DFT results

WC gives a neutral vacant Se site (VSe) in disodium selenite (Na2SeO3) (space group P321) (36-atom supercell) a net spin moment of the cell of 2 μB and a largest spin moment on one atom of 0.566 μB.